Computed values

Compound; Space group; System; Method; Result
C6H4BrNO; P21; under 4 GPa; r2SCAN+D4; harmonic mean of the directional hole effective masses 3.258 m0
Ni2AgCu5 intermetallic; Pmm2; -; EAM (force field); mean atomic volume 12.5 Å³/atom